formula	symmetry	system	theory	remark	result
ordered Hf<sub>0.5</sub>Zr<sub>0.5</sub>O<sub>2</sub>	Pc, monoclinic	strontium on the hafnium site neighboring strontium on the hafnium site, polar orthorhombic phase, Hf and Zr in alternate (001) planes, charge -1, spin 1/2, about C1 symmetry, nucleus: Zr with 7 O at 2.02 to 2.29 Å, 3.99 Å from the atom with the most spin	HSE06	this charge is never the stable one	⁹¹Zr nuclear quadrupole coupling constant (NQCC) 23.3 MHz; quadrupolar asymmetry parameter η<sub>Q</sub> 0.89; ∫(ρ↑ − ρ↓) dV over the atom's Voronoi cell 0.010 electrons; s-projected spin magnetization within the atom's PAW sphere 0.003 electrons; integrated p spin density inside the atomic PAW sphere 0.003 electrons; N<sub>d</sub>↑ − N<sub>d</sub>↓ in the atom's PAW sphere 0.004 electrons
monoclinic ZrO2	P21/c	Si on Zr's site next to Si on Zr's site, charge -1, spin 1/2, about C1 symmetry, nucleus: Zr with 7 O at 2.07 to 2.26 Å, 3.37 Å from the atom with the most spin	DD-PBE0 on HSE06 geometries	not checked against measurements; this charge is never the stable one	⁹¹Zr nuclear quadrupole coupling constant (NQCC) -18.2 MHz